Calculated properties

Calculations on the (10-10) surface of delafossite CuInO2 (space group R-3m) (5.8 Å film) with PBE yield a calculated band gap of 0.00 eV.
Calculations on ScRu2 (space group P63/mmc) with r2SCAN yield a density of states within about 0.4 eV of the Fermi energy of 0.964 states/eV per atom.
Calculations on neutral Ga on the In site (Ga_In) (site 1 of 2) in trigonal In2GaSb3 (space group P3m1) (24 atoms/cell) with PBEsol (remark: doubtful) yield a density of states within about 0.4 eV of the Fermi energy of 0.061 states/eV per atom.
With LDA, we obtain for an atomically thin sheet of monoclinic W2HfMoS4Se4 (space group Pm) (2-layer-thick film) a density of states within about 0.2 eV of the Fermi energy of 0.379 states/eV per atom.